Calculated properties

Formula & Space group & Case & Functional & Result & observed \\
\hline
LiGd2MnO6 & P21/c, no. 14 & - & DFT-PBE & ΔHf -2.58 eV atom⁻¹ & - \\
KNiF2 & P4/mmm & - & DFT-r2SCAN & mean atomic volume 14.8 A^3/atom & - \\
MgZr3Nb5 & I4mm, no. 107 & - & DFT-r2SCAN & bulk modulus K 102 GPa & - \\
YbLuBeSi2 & Cmmm, no. 65 & - & DFT-r2SCAN & bulk modulus K 83 GPa & - \\
Tl2AgAsS4 & I-42m, no. 121 & - & DFT-HSE06 & calculated band gap Eg 1.63 eV & - \\
Ruddlesden-Popper Sr2HfO4 & I4/mmm, no. 139 & - & PBE0 & calculated band gap Eg 6.02 eV & - \\
TaO2Cl & P21/c, no. 14 & - & DFT-r2SCAN & mean atomic volume 17.2 A^3/atom & - \\
ScIr4Ga3 & Im-3m, no. 229 & - & DFT-r2SCAN & ρ 14.77 g/cm3; energy relative to the most stable decomposition products -2 meV/atom; energy of cohesion 5.78 eV atom⁻¹; DOS at EF 0.24 per eV per atom & - \\
BaCoF6 & R-3m, no. 166 & - & r2SCAN+U & maximum magnetic moment on an individual atom 0.90 μB; μ_0M_s 0.00 T; energy of the lowest non-ferromagnetic order relative to the ferromagnetic state -1 meV per magnetic atom & - \\
La9Ni2As6Te2 & R-3m, no. 166 & - & DFT-r2SCAN & ΔHf -1.60 eV atom⁻¹ & - \\
minium (Pb3O4) & - & - & DFT-r2SCAN & ΔHf -1.17 eV atom⁻¹ & formation enthalpy -172.4 kcal/mol (291 K) \\
LiPbF3 & P4mm, no. 99 & - & r2SCAN+rVV10 & magnetization M 0.00 μ_B/atom & - \\
K2MoF6 & I4/mmm & - & DFT-r2SCAN & magnetization M 0.00 μ_B/atom & - \\
Lu2Hf2O7 & P-1 & no spin & DFT-r2SCAN & ρ 10.05 g/cm3; energy of cohesion 7.54 eV atom⁻¹ & Lu2Hf2O7 (disordered fluorite, Fm-3m): density 9.4 g/cm³ (approximate value) \\
Li2Y2Co15 & P1, no. 1 & - & DFT-r2SCAN & maximum magnetic moment on an individual atom 1.90 μB; μ_0M_s 1.15 T; abs((N_↑ − N_↓)/(N_↑ + N_↓)) at EF 52 %; energy of the lowest non-ferromagnetic order relative to the ferromagnetic state 59 meV per magnetic atom & - \\
CuMn4S8 & R-3, no. 148 & - & DFT-r2SCAN & magnetization M 0.69 μ_B/atom & - \\
PbCuF8 & P-1, no. 2 & - & DFT-PBE & mean atomic volume 16.5 A^3/atom & - \\
CsCdIn3P4 & Cm, no. 8 & - & HSEsol & calculated smallest direct gap 1.13 eV; ρ 4.89 g/cm3; energy relative to the most stable decomposition products 37 meV/atom & - \\
RbClF4 & I4/mcm, no. 140 & - & r2SCAN+rVV10 & ρ 3.02 g/cm3; energy relative to the most stable decomposition products 13 meV/atom; energy of cohesion 2.54 eV atom⁻¹ & - \\
Li3Cu3V2O8 & C2/c, no. 15 & - & DD-r2SCANH with spin-orbit coupling & DD-r2SCANH minimum direct gap minus fundamental gap 0.06 eV & - \\
CaNi2O5 & P-1, no. 2 & - & r2SCAN+U & mean atomic volume 11.1 A^3/atom & - \\
Cr3Ga & R-3m, no. 166 & - & r2SCAN+rVV10 & energy relative to the most stable decomposition products 7 meV/atom; DOS at EF 0.00 per eV per atom & - \\
HP-Bi2O3 & P31c & - & DFT-PBE & ρ 9.17 g/cm3; energy of cohesion 4.03 eV atom⁻¹ & Bi2O3 (P21/c): cohesive energy 1735.6 kJ/mol (298.15 K, enthalpy of atomisation at 298 K); Bi2O3 (α (bismite), P21/c): density 9.371 g/cm³ (298 K, X-ray density) \\
Ruddlesden–Popper K2Eu2Ti3O10 & - & - & DFT-r2SCAN & maximum magnetic moment on an individual atom 6.16 μB; μ_0M_s 0.64 T; abs((N_↑ − N_↓)/(N_↑ + N_↓)) at EF 100 %; energy of the lowest non-ferromagnetic order relative to the ferromagnetic state 19 meV per magnetic atom & - \\